Mg1 Mo1 O6 Se1 in R-3
functional: r2SCAN+U
formation energy: -1.8 eV per atom

Bi3 Ir1 U5 in P63/mcm
functional: PBE
formation energy: 0.0 eV per atom

Li3 Rb1 S4 Ti1 in I222
functional: r2SCANh
formation energy: -1.5 eV per atom

Cl3 Co1 Li1 in R3c
functional: r2SCAN+U+rVV10
formation energy: -1.4 eV per atom